DFT results

clean Cu(111) surface, surface Cu atom (bonded to 9 Cu, and to N of the adsorbate; 0.1 Å above the adsorbate-free surface's top heavy atom; one of 2 alike) beside intact adsorbed NF2, coverage 1.14 per nm²; RPBE ΔSCF on r2SCAN+rVV10 geometries (remark: its lab check passed, but had no case like this); core-level Cu 2p3/2 binding energy (from the Fermi level, calibrated to one measured line) 932.70 eV; core-level Cu 2p3/2 binding-energy shift (relative to the substrate's own line) -0.11 eV